First-principles data

Calculations on Lu2Hf3Ta2O14 (C2/m) with DFT-r2SCAN yield a density of 8.90 g/cm³, an energy above competing phases of 196 meV/atom and a cohesive energy of 7.41 eV/atom.
With DFT-r2SCAN, we obtain for MoIrPt2 (C2/m) a density of 18.84 g/cm³, a cohesive energy of 6.30 eV/atom and a states at Fermi level of 0.619 per eV per atom.
Calculations on MoB2O6 (Pmn2_1) with r2SCAN+U yield a density of 3.28 g/cm³ and an energy above competing phases of 33 meV/atom.
Calculations on Ag6Re2O8TeSe (P21) with DFT-r2SCAN yield a density of 6.33 g/cm³, an energy above competing phases of 49 meV/atom and a cohesive energy of 4.23 eV/atom.
With DFT-r2SCAN, we obtain for ordered K1.75Li0.25Pb2O3 (R3) a density of 6.11 g/cm³, an energy above competing phases of 33 meV/atom and a cohesive energy of 3.68 eV/atom.
With DFT-r2SCAN, we obtain for Ti2SiSeS (P4/nmm) a density of 4.69 g/cm³, an energy above competing phases of 34 meV/atom, a cohesive energy of 5.10 eV/atom and a states at Fermi level of 0.44 per eV per atom.
Experiment gives BeTe (F-43m) a cohesive energy of 661 kJ/mol (heats of formation). Experiment gives BeTe (zincblende, F-43m) a density of 5.09 g/cm³ (calculated density). Calculations on BeTe (P42/mnm) with r2SCAN+rVV10 yield a density of 4.80 g/cm³, an energy above competing phases of 76 meV/atom and a cohesive energy of 3.57 eV/atom.
In the lab, YSb (Fm-3m) shows a density of 5.97 g/cm³ (298 K) and a cohesive energy of 911 kJ/mol, or 4.72 eV per atom (heats of formation). With r2SCAN+rVV10, we obtain for rock-salt yttrium antimonide (Fm-3m) a density of 5.92 g/cm³, an energy above competing phases of -293 meV/atom, a cohesive energy of 4.97 eV/atom and a states at Fermi level of 0.11 per eV per atom.
With DFT-r2SCAN, we obtain for pyrochlore Ca2Ru2O7 a density of 4.94 g/cm³, an energy above competing phases of 9 meV/atom and a cohesive energy of 5.31 eV/atom.
With r2SCAN+rVV10, we obtain for Pb3Hf5Si8O32 (P-4m2) a density of 7.09 g/cm³, an energy above competing phases of 44 meV/atom and a cohesive energy of 6.50 eV/atom.
With DFT-r2SCAN, we obtain for Ba2ZnO2F2 (Cmce) a density of 5.92 g/cm³, an energy above competing phases of 66 meV/atom and a cohesive energy of 4.88 eV/atom.
Calculations on ordered GaTe0.375S0.625 (R3m) with optB86b-vdW yield a density of 4.52 g/cm³ and an energy above competing phases of 58 meV/atom.
With DFT-r2SCAN, we obtain for La3O4Cl (P4/mmm) a density of 5.49 g/cm³, an energy above competing phases of 58 meV/atom and a cohesive energy of 6.62 eV/atom.
With DFT-r2SCAN, we obtain for TaPt5Si (P4/mmm) a density of 18.09 g/cm³, an energy above competing phases of 29 meV/atom, a cohesive energy of 6.60 eV/atom and a states at Fermi level of 0.61 per eV per atom.
Calculations on Ni12Rh2O15 (C2/m) with r2SCAN+U yield a density of 6.90 g/cm³ and an energy above competing phases of 47 meV/atom.
With DFT-r2SCAN, we obtain for TlHoW2O8 (C2/c) a density of 9.05 g/cm³ and an energy above competing phases of -37 meV/atom.
Calculations on YPa3V4WSi3O28 (P1) with r2SCAN+U yield a density of 3.81 g/cm³ and an energy above competing phases of 68 meV/atom.
Calculations on CsInHfBr6 (F-43m) with r2SCAN+rVV10 yield a density of 5.08 g/cm³, an energy above competing phases of 12 meV/atom and a cohesive energy of 3.68 eV/atom.
With r2SCAN+rVV10, we obtain for Ca2AsI (R-3m) a density of 3.85 g/cm³, an energy above competing phases of -42 meV/atom and a cohesive energy of 3.89 eV/atom.
With r2SCAN+rVV10, we obtain for Rb2MgIn7 (P-4m2) a density of 5.51 g/cm³, an energy above competing phases of 15 meV/atom, a cohesive energy of 2.41 eV/atom and a states at Fermi level of 0.37 per eV per atom.
Calculations on K2B3C13 (P6/mmm) with DFT-r2SCAN yield a density of 1.83 g/cm³, an energy above competing phases of 35 meV/atom, a cohesive energy of 6.73 eV/atom and a states at Fermi level of 0.17 per eV per atom.
Calculations on Zn2SI2 (P-3m1) with r2SCAN+rVV10 yield a density of 4.79 g/cm³, a cohesive energy of 2.41 eV/atom and a states at Fermi level of 0.288 per eV per atom.
Calculations on Cu2WO4 (P2/c) with DFT-r2SCAN yield a density of 7.07 g/cm³, an energy above competing phases of 36 meV/atom and a cohesive energy of 5.38 eV/atom.
Calculations on NaBC7 (Pm) with DFT-r2SCAN yield a density of 1.94 g/cm³, an energy above competing phases of 37 meV/atom, a cohesive energy of 6.80 eV/atom and a states at Fermi level of 0.03 per eV per atom.